DFT results

## CdSnO₃ [P2₁/m], [010] axis strained uniaxially by -0.75%
r2SCAN-L results
total energy per atom referenced to zero strain: 0.560 meV per atom
stress along the uniaxial loading direction (positive for tension): -1.271 GPa

## L10 AuCu [P4/mmm], +2% uniaxial strain along [110], other dimensions held
EAM (force field) results
total energy per atom referenced to zero strain: 3.055 meV per atom
stress along the uniaxial loading direction (positive for tension): 3.365 GPa